DFT results

| Crystal | Space group | Functional | Result |
|---|---|---|---|
| BaAg2BS4 | I-42m | r2SCAN | nearest-neighbour B–S distance 1.93 angstrom; nearest-neighbour Ag–S distance 2.57 angstrom; nearest-neighbour Ba–S distance 3.19 angstrom |
| monoclinic C<sub>9</sub>H<sub>5</sub>N<sub>3</sub> | P2<sub>1</sub>/c, no. 14 | r2SCAN+rVV10 | nearest-neighbour C–H distance 1.08 angstrom; nearest-neighbour C–N distance 1.16 angstrom |